GW (G0W0@r2SCAN) run on AgBSe2 (P1), point defect Sb_Se (site 2 of 4), 1 in 16 finished: calculated widest gap in the density of states around EF = 0.903 eV, calculated occupied-unoccupied gap = 0.903 eV